{"compound": "Mn9Cu2Al5", "space_group": "R-3m", "system": "(11-20) surface plane", "method": "r2SCAN", "surface energy γ [J/m2]": 1.56}
{"compound": "Hg3ZnS4", "space_group": "Cmcm", "method": "r2SCAN", "heat of formation [eV per atom]": -0.36}
{"compound": "Pb2HfO4", "space_group": "P42/mbc", "method": "a learned potential, on slabs that it relaxed and DFT didn't", "weighted surface energy ⟨γ⟩ from the Wulff construction (slabs optimised with an ML potential, not with DFT) [J/m2]": 0.63, "fractional contribution of the dominant facet family to the Wulff surface area, using MLFF-relaxed rather than DFT-relaxed slabs [%]": 38, "flatness of the equilibrium crystal shape from slabs relaxed with a machine-learning potential rather than DFT": 1, "Wulff shape elongation (MLIP-relaxed slabs, no DFT relaxation)": 2.21, "ECS sphericity from MLFF-relaxed slabs without DFT relaxation": 0.87}
{"compound": "AlTiCS2", "space_group": "Cmcm", "system": "(010) surface", "method": "PBEsol", "surface energy γ [J/m2]": 0.02}